Computed values

crystal & space group & method & remark & ΔH$_f$ [eV atom⁻¹] & measured \\
\hline
Al$_2$CaO$_4$ & P2$_1$/m & LDA & doubtful: it includes the strain energy of another functional's geometry & -3.50 & Al2CaO4 (monoclinic, P21/c): formation enthalpy = -2323 kJ/mol \\